Computed values

Calculations on NpSeS (Cmcm, orthorhombic) with r2SCAN yield a density of states at the Fermi energy of 0.634 per eV per atom.
With r2SCAN+U, we obtain for Ni₉O₁₀ (P-1, triclinic) a density of states at the Fermi energy of 0.11 per eV per atom.
With r2SCAN+rVV10, we obtain for KCu₂F₆ (Ima2, orthorhombic) a density of states at the Fermi energy of 0.12 per eV per atom.
With r2SCAN, we obtain for ScHfAsTe (R3m, rhombohedral) a density of states at the Fermi energy of 0.07 per eV per atom.